Simulation summary

formula & symmetry & system & theory & remark & result \\
\hline
CsRb2Au3Bi2 & R-3m & - & PET-OMAD-S+D3(BJ) (machine-learned potential) & - & elastic constant C44 12.47 GPa; Poisson's ratio (Hill average) 0.315; longitudinal speed of sound in a polycrystal 2.177 km/s; transverse speed of sound in a polycrystal 1.132 km/s; elastic Debye temperature 120.7 K \\
BiZr2Sb & No. 160 & under uniaxial strain of -2.25% in the [0001] direction, other dimensions fixed & PET-MAD-S 1.6 (machine-learned potential) & without LO-TO splitting & top optical phonon 217 cm⁻¹ \\
beta-silyl rubidium & - & - & N12 & - & mean electronic relative permittivity 3.378; long-wavelength refractive index (mean over directions) 1.838 \\
SnZnAu2S3Se & No. 1 & - & AM05 & - & mean electron mass 0.34 electron masses \\